Simulation summary

Q: What does r2SCAN meta-GGA give for rhodium on the gallium site in wurtzite gallium nitride (space group No. 186) (remark: the spin is unsure)?
A: The m_loc(Rh), q = -1, PAW-sphere projection is 1.96 μB.

Q: What does r2SCAN meta-GGA give for rhodium on the silicon site in sinoite (disilicon dinitride oxide) (remark: the spin is unsure)?
A: The m_loc(Rh), q = -4, PAW-sphere projection is 0.68 μB.

Q: What does r2SCAN+rVV10 give for rhodium on the boron site in h-boron nitride (space group No. 194) (remark: the spin is unsure)?
A: The m_loc(Rh), q = -1, PAW-sphere projection is 0.51 μB and the m_loc(Rh), q = -3, PAW-sphere projection is 0.55 μB.

Task: estimate the r2SCAN meta-GGA result for rhodium on the magnesium site in magnesium oxide (space group No. 225) (remark: the spin is unsure).
Answer: m_loc(Rh), q = +2, PAW-sphere projection 0.68 μB, m_loc(Rh), q = 0, PAW-sphere projection 0.81 μB and m_loc(Rh), q = -1, PAW-sphere projection 1.67 μB